When an O atom (neighbours Ga at 1.82 Å (which has 4 O), Zn at 2.03 Å (3 O), In at 2.12 Å (5 O); 3.04 Å from the defect) at an O vacancy (charge +1; the missing O was bonded to 1 Ga and 2 Zn; nearest metals Ga at 1.5 Å, Zn at 1.8 Å, Zn at 2.1 Å, Zn at 3.4 Å and Ga at 3.6 Å) in low-density amorphous structure of InGaZnO4 at 5.24 grams per cubic centimetre is calculated with HSE06 on r2SCAN geometries (remark: a learned potential made the glass; this form is never the stable one in HSE06), the spin-up minus spin-down s-electron count in the atomic PAW sphere is 0.010 electrons and the np↑ − np↓ within the atomic PAW sphere is 0.055 electrons.